First-principles data

| Compound | System | Theory | Remark | Relative enthalpy at 298 K (vs. separated reactants) [kJ/mol] |
|---|---|---|---|---|
| intermediate of the gas-phase ligand exchange Co(Me-amd)2 + BH3 → CoH(Me-amd) + BH2N(C(CH3)(NCH3))(CH3) | quartet, with both the old and the new bonds; Me-amd: N,N'-dimethylacetamidinate | PW6B95-D3(BJ)//ωB97X-D3(BJ) | not checked against measurements | -234.1 |
| the reactant complex of the gas-phase insertion Pt(MeCp)(CH3)3 + GeH2 → Pt(GeH2CH3)(MeCp)(CH3)2 | singlet | PBE0-D3(BJ)//ωB97X-D3(BJ) | not checked against measurements | -132.8 |